Relaxed structures from a DFT study of an adatom of Fe on free-standing monolayer 2H-MoTe2

They can include metastable forms and reference structures, such as a clean host or a free molecule. Learned potentials proposed many of the starting structures, and made any amorphous part.

A slab (FeMo36Te72, charge +2, net moment 2 μB), relaxed in HSE06:
109
Lattice="21.0747 0 0 -10.5374 18.2512 0 0 0 20" pbc="T T F"
Te 3.518 2.028 7.447
Te 7.025 2.031 7.44
Te 10.54 2.03 7.434
Te 14.052 2.028 7.443
Te -1.763 5.067 7.444
Te 1.759 5.068 7.447
Te 5.273 5.068 7.447
Te 8.784 5.069 7.43
Te 12.292 5.072 7.434
Te 15.806 5.07 7.441
Te -3.515 8.112 7.434
Te 0.003 8.105 7.444
Te 3.516 8.111 7.431
Te 7.026 8.113 7.433
Te 10.54 8.112 7.429
Te 14.048 8.111 7.434
Te -5.266 11.154 7.433
Te -1.756 11.152 7.433
Te 1.756 11.154 7.433
Te 5.271 11.154 7.43
Te 8.785 11.154 7.447
Te 12.292 11.155 7.441
Te -3.518 14.2 7.439
Te 0.001 14.198 7.433
Te 3.519 14.198 7.444
Te 7.03 14.195 7.448
Te 10.542 14.192 7.446
Te -1.754 17.237 7.433
Te 1.756 17.241 7.435
Te 5.271 17.244 7.445
Te 0.002 2.035 7.484
Te 17.557 2.032 7.454
Te -7.027 14.19 7.451
Te -8.776 17.235 7.484
Te -5.264 17.245 7.45
Te 8.779 17.233 7.485
Mo 7.041 0.006 9.232
Mo 10.536 0.003 9.225
Mo 5.268 3.037 9.24
Mo 8.783 3.045 9.226
Mo 12.295 3.045 9.227
Mo 15.801 3.047 9.241
Mo -3.513 6.09 9.231
Mo -0.004 6.073 9.236
Mo 3.514 6.092 9.231
Mo 7.038 6.088 9.226
Mo 10.533 6.089 9.224
Mo 14.048 6.084 9.226
Mo -5.272 9.128 9.224
Mo -1.759 9.124 9.225
Mo 1.768 9.127 9.225
Mo 5.267 9.129 9.224
Mo 8.785 9.115 9.226
Mo 12.291 9.125 9.226
Mo -3.51 12.169 9.225
Mo -0.001 12.17 9.223
Mo 3.517 12.158 9.225
Mo 7.017 12.163 9.232
Mo 10.541 12.173 9.24
Mo 14.055 12.154 9.232
Mo -5.272 15.213 9.237
Mo -1.756 15.209 9.226
Mo 1.755 15.215 9.226
Mo 5.276 15.22 9.238
Mo 3.51 18.248 9.233
Mo 0.001 0.001 9.261
Mo 3.534 0.018 9.255
Mo 17.54 0.015 9.256
Mo 1.79 3.054 9.254
Mo 19.294 3.055 9.255
Mo 8.791 15.173 9.255
Mo 12.29 15.183 9.256
Te 3.535 2.039 11.048
Te 7.039 2.032 11.024
Te 10.54 2.03 11.016
Te 14.039 2.029 11.022
Te 17.54 2.043 11.044
Te 0.003 2.088 11.014
Te -1.771 5.096 11.035
Te 1.768 5.097 11.032
Te 5.28 5.08 11.016
Te 8.787 5.071 11.019
Te 12.289 5.074 11.015
Te 15.799 5.082 11.023
Te -3.517 8.12 11.019
Te 0.003 8.117 11.013
Te 3.518 8.119 11.021
Te 7.025 8.113 11.016
Te 10.539 8.11 11.02
Te 14.048 8.112 11.015
Te -5.259 11.147 11.02
Te 5.264 11.148 11.022
Te 8.778 11.141 11.017
Te 12.298 11.143 11.023
Te -1.754 11.153 11.015
Te 1.754 11.155 11.015
Te -7.007 14.168 11.03
Te -3.508 14.194 11.019
Te 0.001 14.195 11.015
Te 3.508 14.192 11.013
Te 7.009 14.172 11.032
Te -8.731 17.21 11.019
Te -5.236 17.238 11.03
Te -1.746 17.235 11.02
Te 1.747 17.238 11.02
Te 5.241 17.237 11.037
Te 8.733 17.205 11.016
Te 10.542 14.171 11.051
Fe -0.002 0.006 12.571

A slab (FeMo36Te72, charge -1, net moment 1 μB), relaxed in r2SCAN+rVV10:
109
Lattice="21.2375 0 0 -10.6187 18.3922 0 0 0 20" pbc="T T F"
Te 3.522 2.034 7.745
Te 7.066 2.044 7.704
Te 10.622 2.044 7.689
Te 14.176 2.055 7.713
Te 17.697 2.089 7.701
Te -1.768 5.101 7.733
Te 1.764 5.092 7.722
Te 5.303 5.098 7.705
Te 8.848 5.108 7.688
Te 12.392 5.112 7.686
Te 15.93 5.121 7.702
Te -3.535 8.179 7.685
Te -0.001 8.164 7.698
Te 3.537 8.171 7.688
Te 7.081 8.177 7.689
Te 10.624 8.175 7.686
Te 14.166 8.178 7.687
Te -5.303 11.241 7.684
Te -1.773 11.239 7.686
Te 1.765 11.236 7.688
Te 5.309 11.244 7.691
Te 8.868 11.249 7.713
Te 12.4 11.235 7.701
Te -7.085 14.311 7.733
Te -3.549 14.31 7.697
Te -0.007 14.304 7.688
Te 3.526 14.298 7.682
Te 7.082 14.314 7.742
Te 10.658 14.281 7.7
Te -5.328 17.375 7.722
Te -1.775 17.37 7.688
Te 1.773 17.368 7.691
Te 5.319 17.369 7.741
Te -0.017 2 7.839
Te -8.896 17.379 7.839
Te 8.833 17.361 7.898
Mo 14.133 0.005 9.496
Mo 5.307 3.064 9.515
Mo 8.85 3.065 9.483
Mo 12.386 3.076 9.484
Mo 15.945 3.1 9.517
Mo 0.006 6.14 9.513
Mo 3.541 6.141 9.495
Mo 7.08 6.133 9.483
Mo 10.621 6.132 9.478
Mo 14.156 6.143 9.484
Mo -3.549 6.161 9.497
Mo -5.298 9.203 9.481
Mo -1.772 9.199 9.484
Mo 1.767 9.195 9.483
Mo 5.305 9.194 9.479
Mo 8.857 9.188 9.484
Mo 12.398 9.188 9.484
Mo -7.057 12.238 9.496
Mo 7.071 12.237 9.496
Mo -3.539 12.26 9.484
Mo -0.007 12.258 9.479
Mo 3.524 12.262 9.484
Mo 10.657 12.259 9.517
Mo -5.299 15.328 9.513
Mo -1.773 15.326 9.483
Mo 1.762 15.314 9.484
Mo 5.247 15.292 9.515
Mo -3.531 18.389 9.494
Mo -0.004 18.389 9.479
Mo 3.571 0.013 9.552
Mo 17.603 0.154 9.555
Mo 1.796 3.089 9.553
Mo 19.409 3.088 9.554
Mo 8.936 15.167 9.555
Mo 12.378 15.266 9.554
Mo 0.007 0.004 9.672
Te 7.095 2.044 11.288
Te 10.621 2.042 11.272
Te 3.559 2.056 11.34
Te 14.148 2.056 11.282
Te 5.318 5.122 11.287
Te 8.852 5.111 11.272
Te 12.386 5.115 11.276
Te 15.915 5.145 11.294
Te -1.792 5.166 11.308
Te 1.791 5.158 11.315
Te -3.54 8.197 11.287
Te 0 8.193 11.288
Te 3.542 8.188 11.28
Te 7.08 8.177 11.273
Te 10.623 8.169 11.276
Te 14.167 8.179 11.277
Te -5.29 11.229 11.287
Te -1.768 11.241 11.277
Te 1.761 11.237 11.275
Te 5.296 11.229 11.279
Te 8.854 11.224 11.281
Te 12.414 11.21 11.294
Te -7.041 14.258 11.307
Te -3.524 14.296 11.288
Te -0.008 14.299 11.275
Te 3.499 14.282 11.306
Te 7.038 14.255 11.302
Te -5.257 17.365 11.314
Te -1.757 17.366 11.28
Te 1.754 17.364 11.279
Te 5.246 17.36 11.303
Te 17.659 2.115 11.391
Te -0.011 2.238 11.443
Te 10.661 14.236 11.39
Te 8.628 17.242 11.369
Te -8.686 17.264 11.443
Fe 10.571 18.364 12.318

A slab (FeMo36Te72, charge -1, net moment 1 μB), relaxed in r2SCAN+rVV10:
109
Lattice="21.2375 0 0 -10.6187 18.3922 0 0 0 20" pbc="T T F"
Te 7.08 2.041 7.719
Te 10.623 2.044 7.699
Te 14.17 2.044 7.71
Te 3.556 2.052 7.73
Te -1.76 5.087 7.732
Te 1.774 5.113 7.714
Te 5.308 5.11 7.719
Te 8.853 5.111 7.69
Te 12.395 5.11 7.699
Te 15.939 5.094 7.721
Te -3.539 8.17 7.7
Te -0.002 8.16 7.717
Te 3.537 8.181 7.689
Te 7.082 8.178 7.699
Te 10.623 8.179 7.699
Te 14.16 8.175 7.699
Te -5.313 11.243 7.7
Te -1.774 11.237 7.693
Te 1.765 11.24 7.694
Te 5.303 11.24 7.691
Te 8.855 11.25 7.71
Te 12.381 11.258 7.722
Te -7.094 14.326 7.732
Te -3.553 14.31 7.718
Te -0.002 14.301 7.694
Te 3.54 14.305 7.7
Te 7.079 14.304 7.735
Te -5.303 17.372 7.714
Te -1.764 17.364 7.689
Te 1.767 17.364 7.691
Te 5.308 17.37 7.735
Te 17.711 2.026 7.754
Te 10.611 14.327 7.754
Te 8.823 17.357 7.78
Te 0.025 1.985 7.896
Te -8.889 17.425 7.9
Mo 5.32 3.07 9.521
Mo 8.861 3.077 9.491
Mo 12.393 3.066 9.493
Mo 15.928 3.051 9.527
Mo -3.535 6.143 9.506
Mo 0.01 6.123 9.522
Mo 7.095 6.136 9.491
Mo 10.619 6.131 9.489
Mo 14.16 6.134 9.496
Mo 3.535 6.167 9.501
Mo -5.308 9.197 9.493
Mo -1.777 9.204 9.494
Mo 1.776 9.204 9.491
Mo 5.302 9.202 9.486
Mo 8.852 9.2 9.493
Mo 12.392 9.196 9.496
Mo 7.062 12.235 9.5
Mo -7.065 12.261 9.507
Mo -3.537 12.251 9.494
Mo -0.006 12.258 9.487
Mo 3.533 12.26 9.489
Mo 10.607 12.27 9.527
Mo -5.312 15.34 9.523
Mo -1.76 15.328 9.491
Mo 1.766 15.322 9.49
Mo 5.288 15.315 9.517
Mo -3.509 18.369 9.502
Mo 0.002 18.382 9.486
Mo 3.508 18.39 9.5
Mo 3.66 0.06 9.561
Mo 1.88 3.137 9.56
Mo 19.421 3.088 9.561
Mo 8.829 15.299 9.56
Mo 12.385 15.276 9.562
Mo 7.043 18.387 9.56
Mo 10.468 18.311 9.678
Te 7.106 2.041 11.288
Te 10.622 2.041 11.279
Te 14.141 2.04 11.3
Te -1.784 5.148 11.325
Te 5.321 5.132 11.287
Te 8.856 5.113 11.288
Te 12.388 5.111 11.283
Te 15.926 5.116 11.295
Te 1.804 5.178 11.338
Te -3.542 8.186 11.293
Te 0.001 8.189 11.287
Te 3.544 8.199 11.293
Te 7.078 8.178 11.278
Te 10.62 8.173 11.284
Te 14.161 8.176 11.288
Te -5.3 11.232 11.294
Te -1.768 11.241 11.29
Te 1.763 11.243 11.283
Te 5.291 11.227 11.29
Te 8.838 11.227 11.3
Te 12.394 11.235 11.295
Te 7.033 14.247 11.312
Te -7.052 14.274 11.327
Te -3.526 14.298 11.287
Te 0 14.297 11.284
Te 3.516 14.291 11.296
Te -5.231 17.366 11.339
Te -1.746 17.361 11.294
Te 1.75 17.36 11.291
Te 5.235 17.359 11.312
Te 17.679 2.043 11.353
Te 3.591 2.074 11.369
Te 0.037 2.228 11.417
Te 10.609 14.29 11.354
Te -8.674 17.314 11.415
Te 8.61 17.233 11.512
Fe 10.583 18.374 12.311

A slab (FeMo36Te72, charge -1, net moment 3 μB), relaxed in r2SCAN+rVV10:
109
Lattice="21.2375 0 0 -10.6187 18.3922 0 0 0 20" pbc="T T F"
Te 3.537 2.043 7.731
Te 7.073 2.047 7.699
Te 10.62 2.045 7.681
Te 14.168 2.047 7.702
Te 17.703 2.042 7.732
Te -1.767 5.096 7.721
Te 1.77 5.096 7.72
Te 5.309 5.102 7.7
Te 8.849 5.109 7.683
Te 12.391 5.109 7.683
Te 15.931 5.101 7.701
Te -3.538 8.174 7.684
Te 0.001 8.165 7.695
Te 3.54 8.175 7.685
Te 7.081 8.175 7.681
Te 10.62 8.175 7.683
Te 14.159 8.174 7.682
Te -5.309 11.242 7.684
Te -1.769 11.241 7.685
Te 1.772 11.241 7.685
Te 5.312 11.242 7.685
Te 8.857 11.246 7.701
Te 12.383 11.246 7.7
Te -7.09 14.314 7.721
Te -3.548 14.312 7.695
Te 0.002 14.307 7.685
Te 3.552 14.312 7.697
Te 7.093 14.314 7.722
Te 10.619 14.31 7.731
Te -5.321 17.378 7.72
Te -1.769 17.371 7.685
Te 1.774 17.372 7.685
Te 5.324 17.378 7.722
Te 0.001 2.009 7.841
Te -8.879 17.389 7.84
Te 8.881 17.389 7.842
Mo 3.585 0.035 9.546
Mo 7.096 0.001 9.488
Mo 10.62 0.002 9.474
Mo 14.145 0.001 9.49
Mo 17.656 0.036 9.549
Mo 1.823 3.088 9.546
Mo 5.312 3.067 9.508
Mo 8.856 3.067 9.477
Mo 12.383 3.068 9.478
Mo 15.929 3.067 9.51
Mo 19.417 3.088 9.548
Mo -3.545 6.146 9.489
Mo 0.001 6.136 9.507
Mo 3.548 6.146 9.489
Mo 7.084 6.136 9.477
Mo 10.62 6.131 9.473
Mo 14.155 6.135 9.478
Mo -5.309 9.197 9.474
Mo -1.768 9.199 9.478
Mo 1.77 9.199 9.478
Mo 5.312 9.197 9.474
Mo 8.849 9.19 9.478
Mo 12.391 9.19 9.478
Mo -7.07 12.249 9.489
Mo 7.072 12.249 9.49
Mo -3.538 12.262 9.478
Mo 0.002 12.263 9.474
Mo 3.541 12.262 9.479
Mo 10.62 12.261 9.509
Mo -5.305 15.326 9.506
Mo -1.768 15.327 9.478
Mo 1.771 15.327 9.479
Mo 5.309 15.327 9.508
Mo 8.859 15.272 9.548
Mo 12.381 15.272 9.547
Mo 0.002 0.001 9.671
Te 7.1 2.047 11.28
Te 10.619 2.044 11.269
Te 14.139 2.048 11.282
Te 3.575 2.064 11.342
Te 17.665 2.065 11.345
Te 5.323 5.126 11.28
Te 8.854 5.112 11.267
Te 12.385 5.112 11.268
Te 15.917 5.126 11.281
Te -1.793 5.163 11.305
Te 1.796 5.164 11.305
Te -3.543 8.191 11.274
Te 0.001 8.193 11.279
Te 3.545 8.191 11.273
Te 7.08 8.175 11.269
Te 10.62 8.169 11.268
Te 14.161 8.176 11.269
Te -5.297 11.229 11.274
Te -1.766 11.243 11.268
Te 1.768 11.243 11.268
Te 5.3 11.229 11.275
Te 8.844 11.221 11.281
Te 12.397 11.221 11.281
Te -7.045 14.258 11.304
Te -3.524 14.298 11.279
Te 0.001 14.303 11.268
Te 3.527 14.298 11.28
Te 7.048 14.258 11.306
Te 10.621 14.265 11.344
Te -5.25 17.367 11.304
Te -1.753 17.368 11.273
Te 1.755 17.368 11.275
Te 5.253 17.367 11.307
Te 0.003 2.257 11.429
Te -8.664 17.265 11.427
Te 8.669 17.266 11.429
Fe 0.003 0.002 12.319

A slab (FeMo36Te72, charge -1, net moment 5 μB), relaxed in r2SCAN+rVV10:
109
Lattice="21.2375 0 0 -10.6187 18.3922 0 0 0 20" pbc="T T F"
Te 3.531 2.038 7.598
Te 7.073 2.043 7.574
Te 10.626 2.044 7.563
Te 14.179 2.057 7.589
Te 17.7 2.1 7.568
Te -1.767 5.096 7.618
Te 1.763 5.089 7.598
Te 5.306 5.103 7.574
Te 8.852 5.11 7.559
Te 12.395 5.114 7.562
Te 15.932 5.124 7.585
Te -3.534 8.179 7.57
Te -0.003 8.163 7.578
Te 3.536 8.172 7.563
Te 7.084 8.18 7.562
Te 10.627 8.176 7.562
Te 14.168 8.179 7.566
Te -5.303 11.242 7.57
Te -1.773 11.238 7.569
Te 1.764 11.234 7.567
Te 5.308 11.244 7.567
Te 8.872 11.249 7.589
Te 12.404 11.235 7.584
Te -7.089 14.314 7.618
Te -3.551 14.308 7.578
Te -0.008 14.303 7.568
Te 3.522 14.295 7.554
Te 7.085 14.315 7.623
Te 10.668 14.277 7.567
Te -5.33 17.374 7.599
Te -1.774 17.368 7.563
Te 1.773 17.367 7.567
Te 5.323 17.37 7.625
Te -0.017 1.986 7.718
Te -8.909 17.385 7.718
Te 8.825 17.356 7.766
Mo 3.571 0.04 9.417
Mo 14.131 0.009 9.372
Mo 17.605 0.181 9.43
Mo 1.821 3.074 9.416
Mo 5.309 3.064 9.38
Mo 8.854 3.068 9.354
Mo 12.388 3.078 9.359
Mo 15.948 3.099 9.395
Mo 19.404 3.079 9.439
Mo 0.006 6.138 9.393
Mo 3.543 6.14 9.366
Mo 7.084 6.133 9.354
Mo 10.622 6.132 9.353
Mo 14.154 6.145 9.364
Mo -3.546 6.16 9.381
Mo -5.3 9.201 9.365
Mo -1.77 9.199 9.368
Mo 1.768 9.192 9.362
Mo 5.305 9.193 9.353
Mo 8.86 9.188 9.359
Mo 12.4 9.185 9.364
Mo -7.058 12.241 9.38
Mo 7.074 12.233 9.371
Mo -3.537 12.26 9.368
Mo -0.007 12.257 9.36
Mo 3.524 12.263 9.361
Mo 10.658 12.261 9.394
Mo 8.958 15.152 9.427
Mo -5.3 15.328 9.394
Mo -1.775 15.327 9.362
Mo 1.765 15.313 9.361
Mo 5.237 15.283 9.391
Mo 12.367 15.265 9.438
Mo -3.53 18.39 9.367
Mo -0.004 18.389 9.354
Mo 10.609 18.387 9.571
Te 10.622 2.043 11.146
Te 8.853 5.111 11.145
Te 7.081 8.176 11.146
Te 7.097 2.048 11.156
Te 3.577 2.065 11.222
Te 14.147 2.057 11.159
Te 1.794 5.145 11.184
Te 5.322 5.122 11.155
Te 12.384 5.115 11.154
Te 15.914 5.146 11.173
Te -1.786 5.16 11.19
Te -3.538 8.196 11.171
Te 0.003 8.191 11.169
Te 3.544 8.183 11.155
Te 10.622 8.167 11.153
Te 14.166 8.178 11.161
Te -5.29 11.23 11.17
Te -1.766 11.241 11.16
Te 1.763 11.235 11.153
Te 5.297 11.228 11.154
Te 8.855 11.222 11.158
Te 12.413 11.208 11.173
Te -7.045 14.265 11.189
Te -3.524 14.299 11.17
Te -0.007 14.301 11.153
Te 3.495 14.279 11.188
Te 7.04 14.255 11.17
Te 8.632 17.242 11.197
Te -5.267 17.374 11.184
Te -1.76 17.37 11.156
Te 1.754 17.365 11.155
Te 5.248 17.36 11.17
Te 17.653 2.123 11.286
Te 0.009 2.194 11.287
Te 10.664 14.225 11.284
Te -8.719 17.302 11.289
Fe 10.544 18.352 12.446

A slab (FeMo36Te72, charge -1, net moment 3 μB), relaxed in r2SCAN+rVV10:
109
Lattice="21.2375 0 0 -10.6187 18.3922 0 0 0 20" pbc="T T F"
Te 7.08 2.046 7.449
Te 10.621 2.044 7.439
Te 14.162 2.046 7.45
Te 5.313 5.108 7.448
Te 8.852 5.11 7.441
Te 12.391 5.11 7.44
Te 15.93 5.109 7.448
Te -3.537 8.175 7.445
Te 0.003 8.169 7.449
Te 3.543 8.175 7.446
Te 7.082 8.176 7.441
Te 10.621 8.176 7.44
Te 14.161 8.176 7.442
Te -5.307 11.241 7.444
Te -1.767 11.24 7.447
Te 1.773 11.24 7.446
Te 5.312 11.242 7.444
Te 12.389 11.243 7.449
Te -3.542 14.309 7.45
Te 0.002 14.305 7.445
Te 10.621 14.302 7.45
Te -1.768 17.371 7.445
Te 1.771 17.371 7.444
Te 0.002 2.04 7.492
Te 3.547 2.048 7.452
Te 17.695 2.048 7.451
Te -1.769 5.106 7.458
Te 1.774 5.106 7.458
Te 8.854 11.243 7.45
Te -7.08 14.308 7.457
Te 3.547 14.31 7.451
Te 7.085 14.309 7.456
Te -8.851 17.376 7.494
Te -5.31 17.375 7.457
Te 5.313 17.375 7.456
Te 8.855 17.376 7.497
Mo 7.088 0.002 9.24
Mo 10.621 0.004 9.235
Mo 14.154 0 9.24
Mo 5.314 3.068 9.246
Mo 8.856 3.067 9.234
Mo 12.385 3.068 9.234
Mo 15.93 3.069 9.246
Mo -3.543 6.137 9.24
Mo 0.003 6.132 9.249
Mo 3.548 6.136 9.241
Mo 7.085 6.135 9.234
Mo 10.622 6.133 9.232
Mo 14.157 6.134 9.234
Mo -5.308 9.197 9.235
Mo -1.765 9.195 9.238
Mo 1.771 9.196 9.238
Mo 5.315 9.198 9.235
Mo 8.851 9.193 9.234
Mo 12.391 9.194 9.234
Mo -7.073 12.257 9.24
Mo -3.537 12.263 9.238
Mo 0.003 12.262 9.237
Mo 3.542 12.263 9.238
Mo 7.078 12.259 9.241
Mo 10.622 12.264 9.246
Mo -5.307 15.33 9.249
Mo -1.768 15.326 9.238
Mo 1.771 15.327 9.238
Mo 5.313 15.331 9.249
Mo 0.003 0.006 9.285
Mo 3.567 0.03 9.259
Mo 17.672 0.032 9.258
Mo 1.807 3.072 9.259
Mo 19.434 3.071 9.259
Mo 8.865 15.292 9.258
Mo 12.377 15.294 9.258
Te 7.091 2.048 11.031
Te 10.621 2.045 11.028
Te 14.151 2.048 11.029
Te -1.779 5.128 11.04
Te 1.784 5.128 11.041
Te 5.32 5.116 11.031
Te 8.855 5.111 11.025
Te 12.388 5.112 11.025
Te 15.922 5.117 11.031
Te -3.54 8.181 11.03
Te 0.003 8.18 11.034
Te 3.546 8.181 11.029
Te 7.083 8.175 11.027
Te 10.621 8.173 11.026
Te 14.16 8.176 11.027
Te -5.304 11.236 11.03
Te -1.766 11.24 11.028
Te 1.772 11.241 11.029
Te 5.309 11.237 11.03
Te 8.85 11.233 11.03
Te 12.393 11.232 11.031
Te -7.066 14.288 11.04
Te -3.533 14.303 11.033
Te 0.002 14.304 11.029
Te 3.537 14.304 11.032
Te 7.071 14.289 11.041
Te -5.285 17.373 11.042
Te -1.761 17.371 11.029
Te 1.765 17.371 11.03
Te 5.288 17.373 11.042
Te 0.002 2.104 11.058
Te 3.565 2.058 11.064
Te 17.677 2.058 11.065
Te 10.621 14.282 11.065
Te -8.796 17.343 11.055
Te 8.8 17.343 11.052
Fe -10.618 18.39 12.561

A slab (FeMo36Te72, charge -1, net moment 1 μB), relaxed in HSE06:
109
Lattice="21.0747 0 0 -10.5374 18.2512 0 0 0 20" pbc="T T F"
Te 7.01 2.025 7.541
Te 10.544 2.025 7.529
Te 14.074 2.037 7.545
Te -0.016 2.111 7.517
Te 17.57 2.106 7.489
Te -1.762 5.109 7.55
Te 1.76 5.095 7.54
Te 5.263 5.066 7.53
Te 8.779 5.062 7.527
Te 12.296 5.068 7.523
Te 15.806 5.094 7.527
Te -3.508 8.132 7.518
Te -0.002 8.126 7.524
Te 3.508 8.118 7.522
Te 7.022 8.104 7.529
Te 10.542 8.099 7.521
Te 14.061 8.108 7.522
Te -5.253 11.147 7.515
Te 5.256 11.145 7.525
Te 8.786 11.136 7.542
Te 12.319 11.125 7.536
Te -1.755 11.161 7.521
Te 1.748 11.154 7.525
Te 10.59 14.112 7.477
Te -7.005 14.168 7.519
Te -3.519 14.201 7.537
Te -0.005 14.2 7.525
Te 3.487 14.179 7.506
Te 7.005 14.161 7.533
Te -5.286 17.239 7.529
Te -1.76 17.24 7.524
Te 1.765 17.236 7.526
Te 3.485 2.028 7.555
Te -8.837 17.208 7.628
Te 5.299 17.23 7.575
Te 8.779 17.19 7.678
Mo 3.54 0.006 9.34
Mo 14.036 0.003 9.318
Mo 17.513 0.2 9.341
Mo 5.252 3.049 9.327
Mo 8.782 3.036 9.313
Mo 12.298 3.05 9.313
Mo -1.782 3.091 9.344
Mo 1.746 3.088 9.344
Mo 15.837 3.087 9.328
Mo -3.529 6.129 9.319
Mo 0.007 6.119 9.326
Mo 3.522 6.104 9.319
Mo 7.021 6.073 9.313
Mo 10.539 6.076 9.31
Mo 14.048 6.09 9.313
Mo -5.257 9.132 9.311
Mo -1.756 9.139 9.313
Mo 1.751 9.13 9.313
Mo 5.256 9.12 9.311
Mo 8.788 9.1 9.312
Mo 12.306 9.096 9.312
Mo -6.983 12.147 9.316
Mo 7.004 12.128 9.318
Mo 10.569 12.132 9.324
Mo -3.511 12.16 9.312
Mo -0.007 12.171 9.311
Mo 3.493 12.165 9.313
Mo 8.868 14.953 9.335
Mo 5.206 15.139 9.325
Mo 12.303 15.055 9.334
Mo -5.28 15.215 9.323
Mo -1.756 15.216 9.312
Mo 1.752 15.203 9.313
Mo -3.518 18.238 9.318
Mo -0.001 18.245 9.311
Mo 0.007 0.201 9.355
Te -8.774 17.172 11.049
Te 8.716 17.155 10.985
Te 3.503 2.035 11.116
Te 7.023 2.024 11.096
Te 10.544 2.024 11.095
Te 14.061 2.037 11.092
Te -1.774 5.139 11.107
Te 1.772 5.126 11.116
Te 5.27 5.077 11.108
Te 8.782 5.063 11.096
Te 12.294 5.07 11.1
Te 15.798 5.106 11.111
Te -3.511 8.141 11.109
Te -0.002 8.139 11.11
Te 3.511 8.127 11.105
Te 7.022 8.105 11.094
Te 10.542 8.097 11.101
Te 14.06 8.11 11.101
Te -5.248 11.143 11.11
Te 5.251 11.14 11.103
Te 8.782 11.126 11.092
Te 12.325 11.115 11.097
Te -1.754 11.163 11.102
Te 1.746 11.155 11.099
Te -6.989 14.149 11.128
Te 6.989 14.141 11.12
Te -3.51 14.196 11.094
Te -0.006 14.199 11.098
Te 3.477 14.173 11.128
Te -5.257 17.233 11.121
Te -1.752 17.238 11.101
Te 1.757 17.235 11.101
Te 5.267 17.227 11.08
Te 17.552 2.116 11.186
Te -0.017 2.184 11.175
Te 10.591 14.09 11.186
Fe 10.473 18.214 12.523

A slab (FeMo36Te72, charge -1, net moment 5 μB), relaxed in HSE06:
109
Lattice="21.0747 0 0 -10.5374 18.2512 0 0 0 20" pbc="T T F"
Te 17.547 2.102 7.422
Te 10.594 14.145 7.422
Te 3.482 14.178 7.448
Te -0.02 2.025 7.511
Te 3.503 2.023 7.488
Te 7.02 2.026 7.476
Te 10.541 2.027 7.472
Te 14.06 2.041 7.486
Te -1.758 5.083 7.49
Te 1.755 5.069 7.478
Te 5.265 5.067 7.475
Te 8.78 5.069 7.47
Te 12.294 5.075 7.466
Te 15.803 5.097 7.473
Te -3.508 8.124 7.465
Te -0.001 8.112 7.474
Te 3.51 8.112 7.471
Te 7.026 8.115 7.472
Te 10.542 8.109 7.466
Te 14.058 8.117 7.468
Te 1.751 11.149 7.473
Te 12.316 11.137 7.473
Te -5.256 11.152 7.465
Te -1.756 11.154 7.471
Te 5.264 11.155 7.472
Te 8.797 11.156 7.486
Te -7.014 14.187 7.49
Te -3.513 14.195 7.474
Te -0.007 14.193 7.473
Te 7.021 14.195 7.507
Te -8.794 17.222 7.512
Te -5.27 17.237 7.478
Te -1.757 17.236 7.471
Te 1.755 17.233 7.472
Te 5.267 17.234 7.507
Te 8.735 17.21 7.585
Mo 0.027 0.017 9.294
Mo 3.538 0.005 9.277
Mo 14.024 0.008 9.262
Mo 17.475 0.197 9.279
Mo 5.267 3.041 9.266
Mo 8.781 3.041 9.256
Mo 1.773 3.061 9.277
Mo 12.29 3.056 9.256
Mo 15.822 3.085 9.268
Mo 19.258 3.062 9.277
Mo -3.52 6.116 9.262
Mo 0.009 6.094 9.269
Mo 3.511 6.089 9.261
Mo 7.024 6.084 9.256
Mo 10.539 6.085 9.254
Mo 14.044 6.098 9.257
Mo -5.258 9.132 9.257
Mo -1.756 9.129 9.26
Mo 1.753 9.123 9.259
Mo 5.263 9.125 9.256
Mo 8.792 9.116 9.256
Mo 12.303 9.113 9.257
Mo -7 12.145 9.262
Mo 7.019 12.141 9.262
Mo -3.51 12.165 9.26
Mo -0.006 12.164 9.258
Mo 3.497 12.168 9.26
Mo 10.583 12.16 9.268
Mo 8.909 15.035 9.278
Mo 12.281 15.146 9.278
Mo -5.256 15.212 9.269
Mo -1.76 15.208 9.259
Mo 1.749 15.196 9.26
Mo 5.183 15.16 9.271
Mo -3.509 18.248 9.261
Mo -0.004 18.247 9.256
Te 7.031 2.028 11.044
Te 10.54 2.028 11.039
Te 14.049 2.043 11.037
Te -1.766 5.103 11.048
Te 5.272 5.075 11.045
Te 8.782 5.07 11.039
Te 12.291 5.076 11.044
Te 3.514 8.116 11.046
Te 7.026 8.114 11.039
Te 10.542 8.106 11.044
Te 14.057 8.116 11.045
Te 1.75 11.149 11.045
Te 5.261 11.149 11.046
Te 8.793 11.145 11.037
Te -1.755 11.154 11.047
Te -7.002 14.17 11.049
Te -0.008 14.193 11.045
Te 7.006 14.176 11.034
Te -1.752 17.236 11.046
Te 1.749 17.233 11.045
Te 5.242 17.232 11.035
Te 8.684 17.181 10.978
Te 3.522 2.033 11.063
Te -0.016 2.083 11.06
Te 17.529 2.112 11.132
Te 1.765 5.089 11.059
Te 15.796 5.106 11.051
Te -3.51 8.129 11.053
Te 0 8.121 11.051
Te -5.253 11.147 11.054
Te 12.32 11.127 11.051
Te 10.594 14.124 11.132
Te -3.505 14.191 11.051
Te 3.472 14.172 11.078
Te -8.742 17.196 11.059
Te -5.248 17.235 11.059
Fe 10.469 18.212 12.578
